First-principles data

compound  space group  method  G [GPa]  Young's modulus (Y) [GPa]  experiment
NbF₄  I4/mmm, tetragonal  r2SCAN  35  85  -
BaPr₂CuO₅  P4/mbm, tetragonal  r²SCAN+rVV10  66  169  -
CaMg₈  I4/mmm, tetragonal  r2SCAN  15  40  -
Sc₄SnS₂  I4₁/amd, tetragonal  r²SCAN+rVV10  44  112  -
V4O9  Pnma  r²SCAN+U  47  123  -
KSrNb₂O₆  P4/mmm, tetragonal  r2SCAN  111  279  -
ThGe3  Pm-3m  r2SCAN  47  120  -
Li₂Ta₃N₅  C2/m, monoclinic  PBEsol  173  421  -
Al5O6(BO3)  Cmc21  r²SCAN+rVV10  84  218  shear modulus 85 GPa (ceramic, 99% dense), Young's modulus 214 GPa (ceramic, 99% dense)
ZrPd6Zn  P4/mmm  r2SCAN  56  152  -
TiMn₂Al₅  I4/mmm, tetragonal  r2SCAN  95  222  -
PtBrCl  R-3m  r²SCAN+rVV10  5  14  -